Task: estimate the r²SCAN-L result for Rh3V2 (Immm, No. 71) (pressure: 12 GPa).
Answer: electronic DOS in a window of about ±0.2 eV centered on the Fermi energy 1.028 states/eV per atom

Q: What does DFT (PBEsol) give for SnNi6Ta (P4/mmm, No. 123) ((110) biaxial strain, ε = +2%)?
A: The min. optical phonon freq. at Γ (imag. as negative) is 106.8 cm-1.

Task: estimate the DFT (PBEsol) result for CsNO2 (C2, No. 5).
Answer: average of the 8 shortest interatomic distances from the Cs site 3.152 Å

Task: estimate the r²SCAN0 result for In2Ga2AsP3 (R3m).
Answer: theoretical VBM–CBM gap 1.61 eV

Task: estimate the r2SCAN meta-GGA result for Al6Ga2GdLa (Amm2, No. 38).
Answer: total magnetic moment per atom 0.73 μ_B/atom

Q: What does r²SCAN+D3(BJ) give for ScSb3Se4Te2 (Pm, No. 6)?
A: The directionally averaged hole effective mass (harmonic mean) is 0.262 m_0.

Task: estimate the HSE12 result for Ba2Ag3Ga (Pmm2).
Answer: theoretical VBM–CBM gap 0.00 eV

Task: estimate the r2SCAN meta-GGA result for Hf2CSb (R-3m, No. 166).
Answer: resistivity–mean free path product in the basal plane 9.411 10⁻¹⁶ Ω m² and ρλ along the c-axis 32.19 10⁻¹⁶ Ω m²

Q: What does r2SCAN meta-GGA give for Y4Te3S4 (C2/m, No. 12) (+2.4% shear, axes [100] and [010])?
A: The min. optical phonon freq. at Γ (imag. as negative) is 14.24 cm-1, the average high-frequency dielectric constant is 7.442 and the orientationally averaged refractive index in the long-wavelength limit is 2.728.

Task: estimate the r2SCAN meta-GGA result for PbAg2SrS4 (I-42m, No. 121).
Answer: average volume per atom 23.7 Å³/atom

In experiments on unstrained InN (zincblende, F-43m), the band gap is 0.61 eV (direct).
Q: What does DFT-LDA give for cubic InN ((001) biaxial strain, ε = +1.2%)?
A: The theoretical VBM–CBM gap is 0.00 eV.

Q: What does PET-OMat-S (machine-learned potential) give for HgSr2P2 (I4/mmm, No. 139)?
A: The elastic constant C44 is 0.64 GPa and the Poisson's ratio (Hill) is 0.366.

Q: What does r2SCAN meta-GGA give for theta-TaN (P-6m2, No. 187) (+1.5% equibiaxial strain in (10-10), other strain components zero)?
A: The mean distance to the closest neighbouring atom is 2.240 Å, the shortest Ta–X distance (X in the first shell) is 2.240 Å and the maximum distance from Ta to its first-shell neighbors is 2.254 Å.

Q: What does GW (G₀W₀@r²SCAN) give for BiYAg2Te4 (P2/m, No. 10) (in the Na2YBiTe4 lattice)?
A: The theoretical VBM–CBM gap is 0.45 eV.

Q: What does DFT (PBEsol) give for Cu2ZnSrAs2 (P-3m1, No. 164)?
A: The average volume per atom is 17.8 Å³/atom.

Q: What does WC give for NaRbTeSe (P3m1)?
A: The E_f is -0.70 eV atom⁻¹.

Q: What does MACE-MPA-0 (machine-learned potential) give for SnGe3Si6 (R3m, No. 160)?
A: The average volume per atom is 22.6 Å³/atom.

Q: What does r²SCAN+rVV10 give for CoBr3 (C2/m, No. 12) (remark: without LO-TO splitting)?
A: The highest optical phonon frequency at Γ is 303 cm-1.

Q: What does DFT (PBEsol) give for monoclinic Cu2GeS3 ((001) biaxial strain, ε = +0.75%)?
A: The min. optical phonon freq. at Γ (imag. as negative) is 65.75 cm-1.

Q: What does DFT (PBEsol) give for PdBaF6 (Fm-3m, No. 225)?
A: The min. optical phonon freq. at Γ (imag. as negative) is -35.02 cm-1, the average high-frequency dielectric constant is 2.355, the orientationally averaged refractive index in the long-wavelength limit is 1.535 and the ne − no is 0.000.

Task: estimate the DFT (PBEsol) result for PtMn2Cr (P4/mmm, No. 123) (remark: doubtful).
Answer: electronic DOS in a window of about ±0.2 eV centered on the Fermi energy 0.876 states/eV per atom, average vF 3.480 10⁵ m/s, near-EF spin polarization -39.57 %, GH 136.7 GPa, Hill Young's modulus EH 328.4 GPa and elastic constant C11 284.6 GPa

Q: What does BEEF-vdW give for Zn2OS (I-42d)?
A: The average volume per atom is 16.1 Å³/atom.

Q: What does SevenNet-0 (machine-learned potential) give for Zn2HgMgTeSe3 (Cm, No. 8)?
A: The GH is 15.42 GPa, the Hill Young's modulus EH is 41.62 GPa, the maximum phonon frequency at Γ (simulation cell) is 264.3 cm-1, the E_mix (ref. MgHgZn2Se4 and MgHgZn2Te4, both I-42m) is 8.408 meV per atom, the Poisson's ratio (Hill) is 0.350 and the vL (polycrystal) is 3.514 km s⁻¹.

Q: What does TPSS give for Pb3HgS4 (P-43m, No. 215)?
A: The average volume per atom is 34.1 Å³/atom.